Simulation summary

PBEsol gives a neutral vacancy on the arsenic sublattice (V_As) (site 4 of 4) in GaAl2BAs4 in Pm, monoclinic (simulation box of 32 atoms) (remark: doubtful: the moment doesn't fit the electron count, so bands are partly filled on this k-mesh) a net spin magnetisation per cell of 0.613 μB and a max. atomic spin moment ms of 0.034 μB.

r2SCAN predicts that hafnium on the yttrium site (Hf_Y) in MgY2Se4 in Fd-3m, cubic (25% Hf doping) (remark: doubtful) has a net spin magnetisation per cell of 0.469 μB and a max. atomic spin moment ms of 0.229 μB.

PBEsol gives a neutral Li vacancy in LiF in Fm-3m (32-atom cell) a net spin magnetisation per cell of 1 μB and a max. atomic spin moment ms of 0.083 μB.

PBEsol predicts that nitrogen on the oxygen site (N_O) (next to 1 Si) in Hf2GeSiO8 in I-4m2, tetragonal (12.5% N doping) has a net spin magnetisation per cell of 1 μB and a max. atomic spin moment ms of 0.502 μB.

HSE03 gives bromine on the sulfur site (Br_S) in FeIn2S4 in I41/amd, tetragonal (substitution level 1/16) a net spin magnetisation per cell of 15.29 μB and a max. atomic spin moment ms of 3.325 μB.

PBEsol gives a neutral Na interstitial in NaS in P31m (36-atom cell) (remark: doubtful) a net spin magnetisation per cell of 0.003 μB and a max. atomic spin moment ms of 0.000 μB.

PBE predicts that Li substituting for Be in BeZnO2 in P3m1 (1 in 9) (remark: doubtful) has a net spin magnetisation per cell of 0.328 μB and a max. atomic spin moment ms of 0.048 μB.

r2SCAN predicts that a neutral Co-on-Al antisite in CoAl2O4 in Fd-3m (28-atom cell) has a net spin magnetisation per cell of 2 μB and a max. atomic spin moment ms of 2.662 μB.

PBE gives chlorine on the oxygen site (Cl_O) in sinoite (Si2N2O) (substitution level 1/6) a net spin magnetisation per cell of 1 μB and a max. atomic spin moment ms of 0.410 μB.

revTPSS gives tantalum on the tungsten site (Ta_W) in WO3 in P-421m, tetragonal (25% Ta doping) (remark: doubtful: the moment doesn't fit the electron count, so bands are partly filled on this k-mesh) a net spin magnetisation per cell of 0.558 μB and a max. atomic spin moment ms of 0.135 μB.

PBEsol gives a neutral vacancy on the arsenic sublattice (V_As) in BaAgAs in P63/mmc, hexagonal (simulation box of 24 atoms) (remark: doubtful) a net spin magnetisation per cell of 0.478 μB and a max. atomic spin moment ms of 0.019 μB.

PBE+rVV10L gives a neutral vacancy on the aluminum sublattice (V_Al) (site 1 of 3) in InAl3O6 in R3, rhombohedral (simulation box of 40 atoms) a net spin magnetisation per cell of 3 μB and a max. atomic spin moment ms of 0.336 μB.